DFT results

## WMoSO3 in Amm2
DFT-r2SCAN results
enthalpy of formation: -1.5 eV per atom

## Zn2SnSiN4 in Pc
vdW-DF-C09 results
enthalpy of formation: -0.7 eV per atom

## WSnSe4 in P-6m2
DFT-r2SCAN results
remark: doubtful: it includes the strain energy of another functional's geometry
enthalpy of formation: -0.3 eV per atom

## Ni4MnAl3 in Im-3m
SevenNet-l3i5 (machine-learned potential) results
remark: not the ground state
enthalpy of formation: -0.5 eV per atom